{"compound": "CoPt₅", "space_group": "Cmmm, orthorhombic", "method": "r²SCAN+rVV10", "net spin moment [Bohr magnetons per atom]": 0.61}
{"compound": "La₂SnSe₅", "space_group": "Pbam, orthorhombic", "system": "(100) surface, 8.1 Å film", "method": "r²SCAN+SOC", "calculated E_g [eV]": 0.71, "observed": "bulk La2SnSe5 (phase not stated): optical gap 1.65 eV"}
{"compound": "ordered Ga₀.₅Al₀.₅N", "space_group": "Cm, monoclinic", "system": "silicon substituting for gallium (SiGa) (site 1 of 2), 12.5% Si", "method": "PBEsol+D3", "calculated maximum bandgap in the neighbourhood of the Fermi energy [eV]": 2.964, "calculated occupied-unoccupied gap [eV]": 0.000}
{"compound": "Sn₆SiO₈", "space_group": "I-4m2, tetragonal", "system": "ruthenium substituting for tin (RuSn), 1 in 12", "method": "HSE", "calculated maximum bandgap in the neighbourhood of the Fermi energy [eV]": 1.318, "calculated occupied-unoccupied gap [eV]": 1.318}
{"compound": "In₂AlN₂As", "space_group": "P3m1, trigonal", "method": "HSE", "density of states within about 0.4 eV of the Fermi energy [states/eV per atom]": 0.060}
{"compound": "ordered Al₂Te₁.₅S₁.₅", "space_group": "Cm, monoclinic", "method": "r²SCAN+D4", "remark": "doubtful: it includes the strain energy of another functional's geometry", "formation energy from the elements [eV atom⁻¹]": -0.91}
{"compound": "Ca₂Ni₃As₄", "space_group": "P4mm, tetragonal", "method": "r²SCAN+SOC", "density of states within about 0.4 eV of the Fermi energy [states/eV per atom]": 0.521}
{"compound": "TiPt5", "system": "(100) film, about 10 Å thick, with Co for the outermost Pt", "method": "vdW-DF-cx", "remark": "doubtful", "net spin moment [Bohr magnetons per atom]": 0.51}
{"compound": "CdZn3Se2Te2", "space_group": "R3m", "system": "(11-20) surface, 10.5 Å film", "method": "r²SCAN", "IP [eV]": 5.65}
{"compound": "Ga₂SeS₄", "space_group": "I4/m, tetragonal", "method": "r²SCAN", "remark": "doubtful", "average electron effective mass [m_0]": 0.36}
{"compound": "Ca₃In₄Ge₂", "space_group": "P31m, trigonal", "system": "aluminum substituting for indium (AlIn) (12-fold site), 1 in 12", "method": "GGA-PBEsol", "substitution energy [eV]": 0.14}
{"compound": "TiS₂I₂", "space_group": "P-1, triclinic", "system": "isolated sheet, 1 layer", "method": "rVV10", "IP [eV]": 5.88}